Calculated properties

* GaN (gallium nitride), point defect Mo_Ga: DD-RSH-CAM (remark: a further charge may be stable) maximum stable charge state, q_max 3 e, lowest stable charge state q 0.00 e
* monoclinic ZrO2 (P21/c), vacancy of O, charge -1, spin 1/2, on the O site with 4 Zr at a mean 2.21 Å, about C1 symmetry, nucleus: Zr with 6 O at 2.07 to 2.26 Å, 3.43 Å from the atom with the most spin: PBEsol on HSE06 geometries (remark: not checked against measurements) ⁹¹Zr nuclear quadrupole coupling constant (NQCC) -34.4 MHz
* amorphous indium gallium zinc oxide with an atomic ratio of In:Ga:Zn = 1:3:6, Ga atom (neighbours O at 1.82, 1.88 and 1.90 Å; nearest metal Zn at 2.90 Å; 1.72 Å from the defect) with the most spin in its sphere at an O vacancy (charge +1; the missing O was bonded to 2 Ga and 1 Zn; nearest metals Ga at 1.7 Å, Ga at 1.7 Å, Zn at 2.0 Å, Zn at 3.1 Å and Zn at 3.5 Å): LAK on r2SCAN geometries (remark: not checked against measurements; a learned potential made the glass; the isotropic part lacks core polarization; this form is never the stable one in HSE06) a_iso for ⁶⁹Ga 2772 MHz, principal hyperfine parameter Aii(⁶⁹Ga), smallest by absolute value 2690 MHz, principal value of A(⁶⁹Ga) with the second-largest magnitude 2690 MHz, ⁶⁹Ga hyperfine principal value (largest in magnitude) 2937 MHz
* rearranged form of bare C54-TiSi2(001), after adsorbing 23.0 H per nm², reaction H(g) → H(surface), A = 1.57 nm² per surface cell: RPBE//r2SCAN+rVV10 (remark: not checked against measurements; a rebuilt layer, which a real surface needn't reach) mean differential reaction energy over the range from zero to this coverage -2.27 eV
* B20 rhodium germanide: r²SCAN lattice parameter a 4.906 Å [lab value: a = 4.862 Å (FeSi type (B20))]
* amorphous InGaZnO4 with 6.9 OH per nm², reaction HfCl4 → HfCl4* (between the inhibitors) at a full inhibitor layer of (dimethylamino)trimethylsilane (bound by SiMe3(NMe2) + H* → SiC3H9* + C2H7N; 3.4 per nm²), less one molecule per cell,, 1.16 nm² cell: HSE06-D3(BJ)//r2SCAN+rVV10 (remark: not checked against measurements; one patch of a glass that a learned potential made; the slab has a lower form) energy of the adsorbed products relative to the separated reactants -2.40 eV
* added Ti atom in a-Ti47N33O20, optimized from starting points in the largest free-volume pockets, avg. over sites: r²SCAN (remark: this method missed its lab check; a learned potential made the glass; single hops understate the barrier to diffusion) lowest hopping barrier (single jump) 1.41 eV, transition-state solution energy for the easiest hop, relative to bulk titanium 0.59 eV
* (2×1)-reconstructed Si(100) surface with each dimer atom capped by a single H, etch step (*Si)2(*SiH)SiH + HCl(g) → (*Si)2SiHCl + *SiH2 (HCl breaking the Si-Si dimer bond; biaxially strained by -2%), 1.14 nm² slab model: transition-state theory on RPBE//r2SCAN+rVV10 (remark: r2SCAN+rVV10 missed its lab check on barriers) log10 reaction rate (s⁻¹ per free site, from gas, 1 Torr, 25 °C) -24.0, log10 reaction rate (s⁻¹ per free site, from gas, 1 Torr, 250 °C) -12.3, log10 reaction rate (s⁻¹ per free site, from gas, 1 Torr, 600 °C) -6.0